DFT results

With DFT (r2SCAN), we obtain for InAs [F-43m] (in shear on (001) along [100], other stresses relaxed) (remark: this method missed its lab check) a ratio of the ideal strength to the shear modulus of 0.232.